First-principles data

Calculations on the reaction O-Sn(NMe2)3* + H2O + H2O → O-Sn(NMe2)2(OH)* + HNMe2 + H2O (co-reactant's ligand exchange; following O-H* + Sn(NMe2)4 → O-Sn(NMe2)3* + HNMe2; the grafted Sn is bonded to one O of the surface) on SiO$_{2}$(101) surface (α-cristobalite) bearing 4.9 OH/nm² as single silanols (lateral cell area of 1.63 nm²) with r2SCAN+rVV10 yield a Bader charge of the reacting Sn atom at the transition state of 2.28 e and a Bader charge of the reacting N atom at the transition state of -1.19 e.
With ωB97X-D3(BJ), we obtain for the reaction of ZnCl$_{2}$ with N$_{2}$H$_{4}$ to form Zn(NH$_{2}$NH)Cl and HCl in the gas phase a Zn-Cl distance (reacting bond in the first reactant) of 2.08 Å, a Zn-Cl Mayer bond order (reacting bond in the first reactant) of 1.10, a Hirshfeld charge on the Zn in the first reactant of 0.56 e, a H-N distance (reacting bond in the second reactant) of 1.02 Å and a H-N Mayer bond order (reacting bond in the second reactant) of 0.99.
With PBEsol (partly with r2SCAN force constants) + T-matrix and Boltzmann transport, we obtain for a carbon-for-silicon substitution ($\mathrm{C_{Si}}$) in beta-Si$_{3}$N$_{4}$ (1×10²⁰ cm⁻³ defects in the -2 charge state, C displaced from the lattice site on relaxation, without phonon–carrier scattering) (remark: the same calculation in r2SCAN missed its lab check on dopants that give free carriers; this method makes the pure crystal's conductivity far too high) a mean phonon-defect scattering rate from the mass change alone (2 THz) of 0.049 ns⁻¹, a mean phonon-defect scattering rate from the mass change alone (3 THz) of 0.29 ns⁻¹, a mean phonon-defect scattering rate from the mass change alone (4 THz) of 0.67 ns⁻¹, a mean phonon-defect scattering rate from the mass change alone (6 THz) of 4.1 ns⁻¹, a mean phonon-defect scattering rate from the mass change alone (8 THz) of 14 ns⁻¹ and a mean phonon-defect scattering rate from the mass change alone (12 THz) of 23 ns⁻¹.
Calculations on an oxygen–hydrogen defect pair ($\mathrm{O_{i}}$–$\mathrm{H_{i}}$) in cubic In$_{2}$O$_{3}$ (charge state -1, C3 symmetry) with RPBE at r2SCAN's lattice yield a distance H···O (to the nearest acceptor that the defect's H faces) of 2.332 Å and a bond length O-H (at the defect) of 0.972 Å.
With transition-state theory on rev-vdW-DF2//r2SCAN+rVV10 (no better than guessing on published processes), we obtain for the initial uptake of MoCl5 after the inhibitor pentanenitrile (100 Pa; a full layer wherever it stays) on bare W(110) versus amorphous SiO2 with 4.1 OH per nm² (precursor at 10 Pa) (remark: this method missed its lab check on sticking probabilities; first steps on ideal surfaces, not a film's selectivity; one patch of a glass that a learned potential made; the limits are for a further step that takes 1 s or no time; the slab has a lower form; this approach missed its lab check on selectivity; uptake on SiO2 may be too low; uptake on W(110) is rough) a lower limit of log10 of the uptake rate on W(110) over that on SiO2 (250 °C) of 0.4, a lower limit of log10 of the uptake rate on W(110) over that on SiO2 (400 °C) of -2.7, a lower limit of log10 of the uptake rate on W(110) over that on SiO2 (550 °C) of -4.6, a upper limit of log10 of the uptake rate on W(110) over that on SiO2 (250 °C) of 2.0, a upper limit of log10 of the uptake rate on W(110) over that on SiO2 (400 °C) of 2.5 and a upper limit of log10 of the uptake rate on W(110) over that on SiO2 (550 °C) of 2.8.
With r2SCAN+rVV10, we obtain for one Ti adatom on freestanding monolayer h-BN with a single V_B, in-plane lattice expanded by 4% biaxially (at its landing site) (remark: this method missed its lab check) a distance from the sheet's mid-plane of 0.78 Å.
With optB88-vdW//r2SCAN+rVV10, we obtain for GeCl4 adsorbed on amorphous Al$_{2}$O$_{3}$ with 7.2 OH/nm² (slab cell with a surface area of 1.11 nm²) (remark: not checked against measurements; includes a surface proton's move; one patch of a glass that a learned potential made; the slab has a lower form) a molecular adsorption energy (negative if bound) of -0.93 eV.
Calculations on HCN adsorbed on bare Cu(111) (coverage 1.14 per nm², intact) with r2SCAN+rVV10 yield a net Bader charge on the adsorbate of -0.73 e and a work function change on adsorption of -0.34 eV.
Calculations on an O atom (bonded to 1 In and 3 Zn at 1.91 to 2.15 Å) in amorphous In-Ga-Zn oxide (In:Ga:Zn = 1:1:4) (defect-free, quenched sample 1) with LAK on r2SCAN geometries (remark: such values missed their lab check; a learned potential made the glass) yield a quadrupole coupling C_Q of ¹⁷O of 2.64 MHz.
Calculations on the gas-phase reaction Be(NMe2)2 → BeH(NMe2) + MeN=CH2 with ωB97M(2)//PBE0-D3(BJ) (remark: not checked against measurements) yield a reaction enthalpy at 298 K of 183.6 kJ/mol.
Calculations on CH$_{2}$CHCH$_{2}$* + O* → CH$_{2}$CHCH* + OH* on Ru(0001) with optB88-vdW//rev-vdW-DF2 (remark: the same calculation in rev-vdW-DF2 missed its lab check) yield an activation barrier from the separately adsorbed reactants of 1.53 eV.
With rev-vdW-DF2, we obtain for GaEt3 adsorbed on bare Rh(111) (adsorbed without dissociation, 1.01/nm²) (remark: the same calculation in r2SCAN+rVV10 missed its lab check; at best metastable, as a reacted form is lower in r2SCAN+rVV10) an adsorption energy (negative if bound) of -0.78 eV.
With HSE06-D3(BJ)//r2SCAN+rVV10 with a ωB97M-V cluster correction, we obtain for the reaction SiHCl3(g) → SiHCl2* + Cl* (dissociative adsorption) at two bonded surface atoms (bare Si and bare Si) on otherwise H-saturated Si(110) (lateral cell area of 1.25 nm²) (remark: not checked against measurements) an adsorption energy before reaction (negative if bound) of -0.50 eV and a reaction energy (from the separated reactants to the product) of -2.48 eV.
With PBE0-D3(BJ)//ωB97X-D3(BJ), we obtain for the gas-phase dissociative electron attachment e⁻ + OMCTS → C7H21O4Si4 (SMILES C[Si]1O[Si](C)(C)O[Si](C)(C)O[Si](C)(C)O1) + CH3⁻ (parent molecule: octamethylcyclotetrasiloxane) (remark: not checked against measurements) a thermochemical threshold energy at 0 K of 4.04 eV.
Calculations on interstitial H (charge 0; as H on metal; nearest metals Zn at 1.9 Å, In at 2.1 Å, In at 2.4 Å, Zn at 2.8 Å and In at 3.3 Å) in amorphous In-Ga-Zn oxide (In:Ga:Zn = 3:1:2) with HSE06 on r2SCAN geometries (remark: not checked against measurements; a learned potential made the glass; the structure isn't a minimum in HSE06; this form is never the stable one in HSE06) yield a standard deviation of the whole ESR pattern from In, Ga and H hyperfine splittings of 38.0 mT, a standard deviation of the whole ESR pattern from In, Ga and H hyperfine splittings (without the nucleus that adds most) of 19.7 mT and a participation ratio of the spin (as a share of a cell of about 170 atoms) of 0.036.
Calculations on the gas-phase dissociation VMe2 → VMe + CH3 with r2SCAN-D4//ωB97X-D3(BJ) (remark: not checked against measurements) yield a bond dissociation energy at 0 K of 2.28 eV.
Calculations on gas-phase ligand exchange between MoF$_{6}$ and SiH$_{2}$I$_{2}$ to form MoF$_{5}$I and SiH$_{2}$FI with ωB97M-V//ωB97X-D3(BJ) yield a Eckart tunneling factor at the highest transition state (100 °C) of 1, a Eckart tunneling factor at the highest transition state (200 °C) of 1, a Eckart tunneling factor at the highest transition state (300 °C) of 1 and a Eckart tunneling factor at the highest transition state (400 °C) of 1.
Calculations on diffusion of the Sc self-interstitial in bulk Al3Sc with RPBE (remark: the same calculation in r2SCAN missed its lab check; the defect's lowest form includes an antisite, and might come apart; a path might leave an antisite behind) yield a migration barrier of 0.79 eV.
With detailed balance with unit sticking on RPBE//rev-vdW-DF2, we obtain for IrI3 on the Si-terminated IrSi(011) surface (axes b < a < c) (remark: the same calculation in rev-vdW-DF2 missed its lab check on binding energies) a log10 of the desorption rate constant in s⁻¹ (200 °C) of -17.9, a log10 of the desorption rate constant in s⁻¹ (300 °C) of -11.5 and a log10 of the desorption rate constant in s⁻¹ (400 °C) of -7.1.
Calculations on the surface reaction NH$_{3}$(ads) + F(ads) → NH$_{2}$(ads) + HF(ads) on Si-terminated hexagonal MoSi$_{2}$(10$\bar{1}$1) with optB88-vdW//rev-vdW-DF2 (remark: not checked against measurements) yield a reaction energy (each species adsorbed separately) of 0.71 eV.
With CCSD(T) with measured sublimation enthalpies, we obtain for the reaction MoO2Br2(g) + 3/8 (CH3)2NNH2(g) → Mo(s) + 3/4 CO2(g) + 3/8 N2(g) + 2 HBr(g) + 1/2 H2O(g) a reaction enthalpy at 298 K of -0.07 eV.
With r2SCAN + defect scattering theory, we obtain for a beryllium substitutional ($\mathrm{Be_{W}}$) in W in No. 229 (remark: spin-orbit coupling would change it) a residual resistivity in the dilute limit of 8.92 μΩ cm per at.%.
Calculations on the 1/2[1 $\bar{1}$ 1](3 1 0) antiphase boundary in CsCl-type RuAl with r2SCAN meta-GGA yield a radius of the largest interstitial hole, to the nearest nucleus of 1.77 Å.
Calculations on the reaction Ti(CH3CH(CH3)O)3(NH)* → Ti(CH3CH(CH3)O)3* + NH* on N/Ti-terminated TiN(100) with rev-vdW-DF2 (remark: this method puts whole depositions too far uphill) yield a reaction energy (each species adsorbed separately) of 1.85 eV.
Calculations on the gas-phase oxidative addition Ru(acac)2(CO) + HCl → RuH(acac)2Cl(CO) (acac: acetylacetonate) with transition-state theory with Eckart tunneling on ωB97M-V//ωB97X-D3(BJ) (remark: this method missed its lab check on rates; may be far slower at low pressure) yield a log10 of the rate constant in cm³ molecule⁻¹ s⁻¹ (100 °C, high-pressure limit) of -21.6, a log10 of the rate constant in cm³ molecule⁻¹ s⁻¹ (200 °C, high-pressure limit) of -19.9, a log10 of the rate constant in cm³ molecule⁻¹ s⁻¹ (300 °C, high-pressure limit) of -18.7 and a log10 of the rate constant in cm³ molecule⁻¹ s⁻¹ (400 °C, high-pressure limit) of -17.9.
Calculations on Ti in P63/mmc (in tension along [0001], other stresses relaxed) with r2SCAN meta-GGA (remark: in r2SCAN the structure is unstable, or nearly so, even before it's strained) yield a strain energy (at 30% tensile strain) of 441.4 meV/atom, a strain energy (at 32.5% tensile strain) of 496.3 meV/atom, a strain energy (at 35% tensile strain) of 552.9 meV/atom, a strain energy (at 37.5% tensile strain) of 610.7 meV/atom, a strain energy (at 40% tensile strain) of 669.2 meV/atom and a strain energy (at 42.5% tensile strain) of 728.0 meV/atom.
Calculations on a vacant Ge site near the interface between a pseudomorphic Si$_{0.75}$Ge$_{0.25}$ layer and its Si(001) substrate (4.9 Å from interface 1 on the Si$_{0.75}$Ge$_{0.25}$ side, at a site with 1 Ge and 3 Si nearest neighbours) with HSE06 hybrid DFT (remark: one site in one model; one charge is only metastable; this method missed its lab check) yield a vertical level above valence band of Si0.75Ge0.25 (charge +1 to 0) of 0.09 eV, a relaxation energy after the vertical transition (charge +1 to 0) of 0.25 eV and a mass-weighted displacement ΔQ between the charge states (+1/0) of 5.0 amu^½ Å.
With a collision-limit estimate on CCSD(T)//PBE0-D3(BJ), we obtain for the gas-phase reaction W(NtBu)2F2 → W(NtBu)2F + F (remark: not checked against measurements) a log10 of an upper bound on the high-pressure rate constant in s⁻¹ (200 °C) of -43.5, a log10 of an upper bound on the high-pressure rate constant in s⁻¹ (300 °C) of -32.7 and a log10 of an upper bound on the high-pressure rate constant in s⁻¹ (400 °C) of -25.2.
Calculations on the reaction Ir(acac)3(g) + 9/2 N2H4(g) → Ir(s) + 9 HCN(g) + 6 CO(g) + 15 H2(g) (acac: acetylacetonate) with optB88-vdW//rev-vdW-DF2 (remark: this method missed its lab check, putting depositions too far uphill) yield an electronic reaction energy of 18.51 eV, a reaction free energy with each gas at 1 bar (200 °C) of -2.45 eV, a reaction free energy with each gas at 1 bar (300 °C) of -5.92 eV and a reaction free energy with each gas at 1 bar (400 °C) of -9.42 eV.
Calculations on N on O's site in amorphous In-Ga oxide (In:Ga = 2:1) (at an O site originally bonded to Ga at 1.87 Å, Ga at 1.92 Å, In at 2.24 Å) with DD-PBE0 (remark: a learned potential made the glass; not checked against measurements, and a related check on crystals missed; a single hole may be bound too weakly; one site in one model; may include the glass's own relaxation) yield a transition level below conduction band (+1/0) of 0.00 eV, a transition level below conduction band (0/-1) of 1.18 eV, a transition level above valence band (+1/0) of 3.21 eV and a transition level above valence band (0/-1) of 2.03 eV.
With TASK, we obtain for L10 PtZn in P4/mmm (remark: not checked against measurements) a product ρλ of resistivity and mean free path (constant mean free path, along a) of 12.7 ×10⁻¹⁶ Ω m², a product ρλ of resistivity and mean free path (constant mean free path, along c) of 8.10 ×10⁻¹⁶ Ω m² and a product ρλ of resistivity and mean free path (constant mean free path, averaged over directions) of 10.7 ×10⁻¹⁶ Ω m².
Calculations on Si DB with Si_2O backbonding near the SiO$_{2}$/Si(001) interface (1.2 Å into the Si from interface 1, total charge +1, reaction: Si-H → H in one of that atom's back bonds) with r2SCAN meta-GGA (remark: one path at one site in one model; only H's modes are counted; the same calculation in HSE06 missed its lab check) yield a zero-point correction to the forward barrier (with hydrogen) of -0.065 eV, a zero-point correction to the forward barrier (with deuterium) of -0.046 eV, a zero-point correction to the reverse barrier (with hydrogen) of -0.042 eV, a zero-point correction to the reverse barrier (with deuterium) of -0.030 eV, a zero-point correction to the reaction energy (with hydrogen) of -0.023 eV and a zero-point correction to the reaction energy (with deuterium) of -0.016 eV.